At the RPBE + a wind-force scattering model level, the exchange of a solute Pd atom with a neighboring Nb vacancy in niobium (Im-3m) (jump vector (0.5, 0.5, 0.5) in fractional coordinates, jump length 2.86 Å) (remark: the same calculation in r2SCAN missed its lab check; its sign is often wrong in transition metals) shows a K (= Z*w·ρ, j ∥ jump direction, negative along the electron flow) of 44 uOhm cm.

According to r²SCAN-D4//ωB97X-D3(BJ), a ligand-exchange intermediate for ScBr3(g) + Zn(C2H5)2(g) → Sc(C2H5)Br2(g) + Zn(C2H5)Br(g) (singlet, not on the pathway, new bonds present alongside those to be cleaved) (remark: not checked against measurements) has an enthalpy change from the free reactants at 298 K of -130.3 kJ/mol.

According to transition-state theory on optB88-vdW//r²SCAN+rVV10, the reaction HfCl4 → HfCl3* + Cl* on Co (0001), bare (cell footprint 0.84 nm², gas pressure set to 10 Pa) (remark: r2SCAN+rVV10 missed its lab check on sticking probabilities) has an Arrhenius activation energy at 250 °C, relative to the adsorbed state of 0.10 eV, a log10 of the rate constant from the adsorbed state in s⁻¹ at 250 °C of 11.3, a log10 kr (reverse reaction, kr in s⁻¹) at 250 °C of 10.9 and a log10 of the forward turnover frequency in s⁻¹ at 250 °C, neglecting the reverse reaction of 4.1.

At the HSE06 on r²SCAN geometries level, an O atom (bonded to 3 In and 1 Zn; 3.66 Å from the defect) at an O vacancy (charge 0; the missing O was bonded to 2 Ga and 3 Zn; nearest metals Zn at 1.7 Å, Ga at 1.7 Å, Ga at 2.3 Å, Zn at 2.4 Å and Zn at 2.5 Å) in amorphous InGaZnO4 with a low mass density of 5.53 g cm⁻³ (remark: such values missed their lab check; a learned potential made the glass; the sign means little, as η is near 1) shows a nuclear quadrupole coupling constant C_Q of ¹⁷O of -3.30 MHz.

According to HSE06 on r²SCAN geometries, an O atom (bonded to 2 Ga and 1 Zn; 3.88 Å from the defect) at interstitial H (charge +1; as a hydroxyl; nearest metals Zn at 2.2 Å, Zn at 2.4 Å, Zn at 2.5 Å, Ga at 2.7 Å and Zn at 2.9 Å) in amorphous Ga-Zn oxide (Ga:Zn = 2:1) (remark: such values missed their lab check; a learned potential made the glass) has a nuclear quadrupole coupling constant C_Q of ¹⁷O of 4.53 MHz.

According to optB88-vdW//rev-vdW-DF2, the reaction CH3CH* → CH3* + CH* on Al/Sc-terminated Al3Sc(111) (remark: not checked against measurements) has a reaction energy E_rxn, non-interacting separate adsorbates of 0.47 eV.

According to r²SCAN+rVV10, the band of the rock of CH3 bonded to Si (the higher in wavenumber of 2 such; 3 modes per cell) at the reacting site after the step O-H* + SiMe3(NMe2) → O-SiMe3* + HNMe2 on amorphous Al2O3 surface carrying 7.2 × 10¹⁴ OH/cm² (in-plane cell area of 1.1 nm²) (remark: such values missed their lab check in r2SCAN+rVV10; one small patch, and a learned potential made the glass; the product may have lower forms) has a lowest harmonic frequency in the band of 848 cm⁻¹ and a highest harmonic normal-mode frequency within the band of 869 cm⁻¹.

According to r²SCAN, O diffusion along the Σ3 (110) twist grain boundary in bcc Mo (remark: this method missed its lab check) has an energy change on segregation from the lowest-energy site in bulk Mo (negative if energetically favourable) of -1.52 eV.